DFT results

DFT (LDA) gives Li3CuCl4 (R3m) a formation energy from the elements of -1.78 eV/atom.